Calculated properties

ωB97X-D3(BJ) predicts that the pre-reaction complex of the gas-phase oxidative addition Ru(CO)₄ + H₂O → RuH(OH)(CO)₄ (singlet) has a length of the O–H bond that is cleaved in the reaction of 0.96 Å, a Mayer bond order (MBO) of the O–H bond cleaved during the reaction of 0.98, a r(Ru–O) for the bond made in the reaction of 2.43 Å, a Ru-O Mayer bond order (bond formed by the reaction) of 0.21, a r(Ru–H) for the bond made in the reaction of 2.92 Å and a Ru-H Mayer bond order (bond formed by the reaction) of 0.00.